First-principles data

scheelite lanthanum orthoniobate, oxygen self-interstitial (Oᵢ)
functional: DFT-HSE06
transition level above valence band (+2/+1): 0.93 eV
transition level below conduction band (+2/+1): 4.84 eV
transition level above valence band (+1/0): 1.03 eV
transition level below conduction band (+1/0): 4.74 eV
transition level above valence band (0/-2): 2.63 eV
transition level below conduction band (0/-2): 3.15 eV

(111) B2 CuPd surface (Pm-3m, no. 221), terminated by Pd over Cu and, on the other side, terminated by Cu over Pd
functional: DFT-r2SCAN
mean surface energy: 1.91 J/m²
mean tensile surface stress averaged over directions: 1.2 N/m

1T-hafnium(IV) sulfide, dysprosium substituting for hafnium (Dy_Hf)
functional: DFT-HSE06
remark: 4f levels left out
transition level above valence band (0/-1): 0.03 eV
transition level below conduction band (0/-1): 1.83 eV

hexagonal graphite (carbon), dilute Ag dopant
functional: r2SCAN+rVV10
remark: it replaces C
heat of solution from its element: 8.84 eV
heat of solution at saturation: 8.84 eV
change of volume: 5.0 Å³ per solute atom
strongest binding with a neighbouring vacancy: 8.80 eV